ZrNi4Zn (F-43m), r2SCAN structure by r2SCAN + spin-orbit coupling → ⟨v_F⟩ 2.87 ×10⁵ m/s
isolated system of one neutral iron atom and one neutral lanthanum atom, lowest state found, classical two-body scattering using the repulsive portion of V(R), COM collision energy by scalar-relativistic r2SCAN (remark: not checked against measurements) → diffusion cross-section Q⁽¹⁾ at E = 100 eV 3.94 Å², diffusion cross-section Q⁽¹⁾ at E = 300 eV 2.63 Å², diffusion cross-section Q⁽¹⁾ at E = 1000 eV 1.51 Å², diffusion cross-section Q⁽¹⁾ at E = 3000 eV 0.804 Å²
gas-phase reaction SbH2(NEt2) → SbH + HNEt2 by ωB97M(2)//PBE0-D3(BJ) (remark: not checked against measurements) → reaction enthalpy change, ΔH_rxn (298 K) 72.9 kJ/mol
zinc-blende indium(III) antimonide, Co-on-In substitution by HSE06 hybrid DFT (remark: a further charge may be stable; this method missed its lab check) → highest thermodynamically stable charge state 0.00 e, lowest value of q among the stable charge states -1 e
baddeleyite-type hafnia, complex of a H interstitial defect and a N-on-O substitution, O site, CN = 3 (Hf), d_avg = 2.08 Å, M = 1 μB (q = +1), 0 μB (q = 0) by HISS (remark: one charge is never the lowest (negative U); such barriers missed their lab check, and real ones can be far lower) → classical activation energy for electron capture at charge +1, from the CC diagram 1.91 eV, non-radiative electron-capture barrier by Marcus theory, starting from charge state +1 2.08 eV
model structure 2 for the SiO2-on-Si(110) system, O atom (bonded to 1 H at 0.96 Å and 1 Si at 1.60 Å with an angle of 127°; 3.5 Å into the amorphous SiO2 from the interface) in a stack by PBEsol ΔSCF on HSE06 geometries (remark: atoms' shifts narrowly missed their lab check; one small model of the interface) → O 1s binding energy shift relative to the average inside the amorphous SiO2 0.11 eV, O 1s binding-energy shift in the initial-state approximation, referenced to the mean line inside the amorphous SiO2 layer -0.17 eV, ΔBE(O 1s) from final-state screening (vs. a-SiO2 interior average) 0.28 eV
surface reaction CH3CHCHC_ads → CH3CCHC_ads + H_ads on NiSi(010) terminated by both Ni and Si atoms (axis convention b < a < c) by harmonic transition-state theory on optB88-vdW//rev-vdW-DF2 (remark: the same calculation in rev-vdW-DF2 missed its lab check on barriers) → log10 k_fwd (s⁻¹) at 200 °C 0.0, log10 k_fwd (s⁻¹) at 300 °C 2.3, log10 k_fwd (s⁻¹) at 400 °C 3.9, log10 of the backward rate constant in site⁻¹ s⁻¹ at 300 °C and unit coverages 2.4
3C-silicon carbide, Ru-on-C substitution, charge state 0, 1×10²⁰ defects per cm³ by PBEsol (partly with r2SCAN force constants) + T-matrix and Boltzmann transport (remark: the same calculation in r2SCAN missed its lab check; from a small supercell, whose images affect the defect strongly) → average rate of phonon scattering by defects at 2 THz 3.0 ns⁻¹, average rate of phonon scattering by defects at 3 THz 780 ns⁻¹, average rate of phonon scattering by defects at 4 THz 31 ns⁻¹, average rate of phonon scattering by defects at 6 THz 46 ns⁻¹, average rate of phonon scattering by defects at 8 THz 140 ns⁻¹, average rate of phonon scattering by defects at 12 THz 120 ns⁻¹
bare anatase TiO2(101) slab, ordered monolayer of the carboxylic acid C13H26O2 (R-COOH → RCOO* + H*, R = dodecyl, H* on a surface anion) by BEEF-vdW on rev-vdW-DF2 geometries (remark: not checked against measurements; a small difference, which magnifies errors) → energy change per molecule added on taking the packing density from 2.58 to 3.45 per nm² (negative if energy is released) -1.6 eV, energy change per molecule added on taking the packing density from 3.45 to 5.17 per nm² (negative if energy is released) -1.6 eV
bulk FeCl2 (C2/m), etch reaction FeCl2(s) + 2 PMe3(g) → FeCl2(PMe3)2(g) by HSE06-D3(BJ)//r2SCAN+rVV10 (remark: only r2SCAN+rVV10 has a lab check's verdict) → overall reaction energy per atom removed -0.37 eV
fluorinated wurtzite ZnO(10-10), with 11.9 F per nm², surface Zn atom (bonded to 3 F and O, and to Cl of the adsorbate; 1.4 Å below the adsorbate-free surface's top heavy atom; Zn-F 1.93 to 2.13 Å, Zn-O 2.05 Å, Zn-adsorbate Cl 2.30 Å) beside reacted HfCl4 (split into Cl3Hf (on F, O and Zn) and Cl (on Zn)), surface coverage 0.75 nm⁻² by r2SCAN ΔSCF on r2SCAN+rVV10 geometries (remark: its lab check passed, but had no case like this; the surface is metastable, as it has a lower form; its calibration, in a metal, may not carry over; other products may be lower) → zinc 2p3/2 ionisation energy referred to the adsorbate-free surface's vacuum level after calibration against a single measured line 1028.98 eV
a-InGaZnO4 (low density, 5.24 g/cc), O atom (bonded to 2 In and 2 Zn; 2.68 Å from the defect) at an O vacancy holding one H (charge -1; as H on metal; the missing O was bonded to 1 In, 1 Ga and 1 Zn; nearest metals Ga at 1.8 Å, Zn at 2.1 Å, In at 2.3 Å, Zn at 2.9 Å and Zn at 3.2 Å) by HSE06 on r2SCAN geometries (remark: such values missed their lab check; a learned potential made the glass; it may ionize in a larger cell; metals trap two of the electrons, and in HSE06 such forms are almost never as stable as charge +1) → nuclear quadrupole coupling constant C_Q of ¹⁷O 2.50 MHz
As2Se3 (C2/m), Sn on Se's site, on the 4i site with 3 As neighbours at a mean 2.64 Å by HSE06 hybrid DFT → minimum Sn–As interatomic distance in charge state 0 2.73 Å, off-center distance of the Sn dopant, charge state 0 0.31 Å, minimum Sn–As interatomic distance in charge state -2 2.68 Å, off-center distance of the Sn dopant, charge state -2 0.24 Å
gas-phase dissociation InH(OMe)2⁻ → InH(OMe) + OCH3⁻ by ωB97M-V//ωB97X-D3(BJ) (remark: not checked against measurements) → energy change on dissociation at 0 K 2.64 eV
transition state of the gas-phase oxidative addition Ir(EtCp) + CH4 → IrH(EtCp)(CH3), step 2 of the 2-step singlet mechanism by ωB97X-D3(BJ) → scissile C–H bond distance 1.24 Å, Mayer bond index of the C-H bond that the reaction cleaves 0.62, separation of the iridium and carbon atoms between which the reaction forms a bond 2.18 Å, Mayer bond order (MBO) of the Ir–C bond created during the reaction 0.44, separation of the iridium and hydrogen atoms between which the reaction forms a bond 1.74 Å, Mayer bond order (MBO) of the Ir–H bond created during the reaction 0.42
Pd2Si (palladium silicide) (P-62m, no. 189), O interstitial defect, alternative low-energy site, O coordinated by 2 Si, 1.75 Å from the nearest ideal Si position by r2SCAN+rVV10 on rescaled r2SCAN geometries (remark: not checked against measurements) → relative energy (above r2SCAN's most stable site, which has O next to 2 Si, host Si displaced off the lattice sites; without zero-point energy) 0.08 eV